DFT (PBEsol) run on chalcopyrite CuAlSe2 (I-42d) finished: formation enthalpy = -0.61 eV per atom
DFT (PBE) run on trigonal gold indium oxide AuInO2 (No. 156) finished: formation enthalpy = -0.42 eV per atom
TPSS run on rock-salt scandium mononitride (No. 225) finished: formation enthalpy = -2.03 eV per atom [measured: formation enthalpy -1.48 eV/atom (298 K)]
r2SCAN meta-GGA run on monoclinic Ta-Nb-Bi compound TaNbBi2 (No. 8) finished: formation enthalpy = 0.41 eV per atom
MACE-MPA-0 (machine-learned potential) run on K2NaAlAs2 (Ibam) finished: formation enthalpy = -0.58 eV per atom
PET-MAD-S 1.6 (machine-learned potential) run on galena (PbS) (Fm-3m), started as Pmmn finished: formation enthalpy = -0.71 eV per atom [measured: formation enthalpy -100.4 kJ/mol (298 K)]
r2SCAN meta-GGA run on orthorhombic yttrium indium nitride YInN2 (No. 65) (remark: doubtful: it includes the strain energy of another functional's geometry) finished: formation enthalpy = -0.98 eV per atom
DFT (PBE) run on trigonal TiHf3S4Se4 (No. 156) (remark: doubtful: it includes the strain energy of another functional's geometry) finished: formation enthalpy = -1.44 eV per atom
DFT (PBEsol) run on Ta2WCo9 (R3m) finished: formation enthalpy = -0.23 eV per atom
r2SCAN+D3(BJ)-ATM run on As2Sn2O7 (Fd-3m) finished: formation enthalpy = -1.19 eV per atom
DFT-LDA run on orthorhombic Nb-Cu-Al compound Nb2CuAl (No. 47) (remark: doubtful: it includes the strain energy of another functional's geometry) finished: formation enthalpy = -0.11 eV per atom
DFT (PBE) run on tetragonal lead ruthenium tin oxide Pb2RuSnO6 (No. 123) finished: formation enthalpy = -1.12 eV per atom
revPBE run on rhombohedral scandium gallium aluminum oxide ScGa2AlO6 (No. 146), R3 order with 54% unlike pairs (remark: doubtful: it includes the strain energy of another functional's geometry) finished: formation enthalpy = -2.34 eV per atom
r2SCAN meta-GGA run on orthorhombic iridium molybdenum oxide IrMoO5 (No. 38) finished: formation enthalpy = -1.41 eV per atom
DFT (PBE) run on tetragonal Fe-Co-Ni compound Fe6CoNi (No. 123) finished: formation enthalpy = -0.01 eV per atom
DFT (PBE) run on rhombohedral Ga4P2AsSb (No. 160) finished: formation enthalpy = -0.28 eV per atom
DFT (PBEsol) run on trigonal PbSi5C3Ge3 (No. 156) finished: formation enthalpy = 0.46 eV per atom
optB88-vdW run on trigonal hafnium tantalum niobium carbide HfTaNbC3 (No. 164), P-3m1 order with 0% unlike pairs (remark: doubtful: it includes the strain energy of another functional's geometry) finished: formation enthalpy = -0.81 eV per atom
rev-vdW-DF2 run on trigonal Ge2S3Se (No. 156) finished: formation enthalpy = -0.27 eV per atom
r2SCAN meta-GGA run on double perovskite GdBa2SbO6 (remark: doubtful: it includes the strain energy of another functional's geometry) finished: formation enthalpy = -2.94 eV per atom
SCAN run on monoclinic HfSi2N4 (No. 9) (remark: doubtful: it includes the strain energy of another functional's geometry) finished: formation enthalpy = -1.35 eV per atom
r2SCAN meta-GGA run on HfTi3O8 (Pmmm) finished: formation enthalpy = -3.46 eV per atom
rev-vdW-DF2 run on tetragonal zinc tin oxide ZnSn5O6 (No. 99) finished: formation enthalpy = -1.39 eV per atom
optB88-vdW run on orthorhombic hafnium vanadium silicide HfVSi2 (No. 47) finished: formation enthalpy = -0.24 eV per atom
DFT (PBEsol) run on trigonal magnesium cadmium zinc oxide MgCdZn4O6 (No. 156) (remark: doubtful: it includes the strain energy of another functional's geometry) finished: formation enthalpy = -1.63 eV per atom
vdW-DF-cx run on orthorhombic Mo3WSe2Te6 (No. 44) (remark: doubtful: it includes the strain energy of another functional's geometry) finished: formation enthalpy = -0.24 eV per atom
rev-vdW-DF2 run on trigonal W2Se3Te (No. 164), P-3m1 order with 24% unlike pairs (remark: doubtful: it includes the strain energy of another functional's geometry) finished: formation enthalpy = -0.35 eV per atom
SevenNet-0 (machine-learned potential) run on rhombohedral molybdenum selenide Mo4Se3 (No. 166) (remark: doubtful: it includes the strain energy of another functional's geometry) finished: formation enthalpy = 0.15 eV per atom
r2SCAN meta-GGA run on tin platinum telluride SnPtTe4, two-dimensional structure (remark: doubtful: it includes the strain energy of another functional's geometry) finished: formation enthalpy = -0.25 eV per atom
PET-OMat-S+D3(BJ) (machine-learned potential) run on trigonal zinc scandium sulfide Zn2Sc2S5 (No. 164) finished: formation enthalpy = -1.37 eV per atom
MACE-MPA-0 (machine-learned potential) run on monoclinic Si3C2Ge (No. 8) (remark: doubtful: it relaxed to a cell whose proportions differ from the given one's by over 8%) finished: formation enthalpy = 0.08 eV per atom
DFT (PBEsol) run on trigonal magnesium lead zinc telluride Mg2PbZn3Te6 (No. 156) finished: formation enthalpy = -0.46 eV per atom